DFT results

## hydroxylated α-cristobalite SiO2(101) with 4.9 single silanols per nm², etch step (*O)2(*S)SiF + H2O(g) → (*O)(*S)SiF(OH) + *OH (H2O breaking the Si-O back bond; S in place of one of the site's O neighbours), 1.63 nm² cell
rev-vdW-DF2//r2SCAN+rVV10 results
remark: not checked against measurements
adsorption energy before reaction (negative if bound): -0.60 eV
reaction energy (from the separated reactants to the product): 0.40 eV
reaction energy (from the separated reactants to the product, at the best site found): -0.11 eV

## Si(111) with one H on each top Si atom, etch step (*Si)SiH3 + HF(g) → *SiH + SiH3F(g) (HF breaking the last Si-Si back bond), 1.15 nm² cell
rev-vdW-DF2//r2SCAN+rVV10 results
remark: not checked against measurements
adsorption energy before reaction (negative if bound): -0.14 eV
reaction energy (from the separated reactants to the separated products): -0.88 eV
reaction energy (from the separated reactants to the adsorbed products, before desorption): -0.98 eV
desorption energy of the gaseous product: 0.11 eV